DFT-PBEsol predicts that In<sub>3</sub>V<sub>2</sub> [C2/m, monoclinic] has an average volume per atom of 18.6 Å³ per atom.
DFT-PBEsol predicts that Ti<sub>2</sub>ZrScP<sub>2</sub> [I4mm, tetragonal] has a softest optical mode frequency at q = 0 (negative if unstable) of 167.7 cm-1, a phonon resistivity ρ<sub>ph</sub> perpendicular to c at T = 300 K of 24.07 μΩ cm, a ρ<sub>ph</sub>(300 K) along c of 57.15 μΩ cm, a dimensionless electron–phonon coupling λ<sub>el</sub>-ph of 0.354 and a mean free path of electrons at 300 K of 5.071 nm.
PET-OMAD-S (machine-learned potential) predicts that GaVO4 [I-4] has a C<sub>44</sub> of 12.02 GPa and a VRH Poisson's ratio of 0.056.
PBEsol+DMFT predicts that Ta4Mn [P-1] has a maximum long-time d-shell magnetic moment in the paramagnetic phase of 0.149 μB, a largest instantaneous d-shell magnetic moment of 1.831 μB and a ratio of the quasiparticle effective mass to the band mass of 1.049.
AM05 predicts that Al<sub>4</sub>Ni<sub>5</sub>Ta [P4/mmm, tetragonal] has a ΔE<sub>f</sub> of -0.59 eV per atom.
GFN1-xTB (tight binding) predicts that Si<sub>5</sub>Sn [I-4m2, tetragonal] has an average volume per atom of 23.4 Å³ per atom.
DFT (r2SCAN) gives Ga<sub>2</sub>Zn<sub>2</sub>O<sub>5</sub> [R3m, rhombohedral] ((10-10) biaxial strain, ε = -3%) an average volume per atom of 10.6 Å³ per atom.
hybrid DFT (HSE06) gives TaN [I4<sub>1</sub>md, tetragonal] ((001) biaxial strain, ε = +2.4%) a calculated direct gap E<sub>g</sub>,dir of 1.195 eV.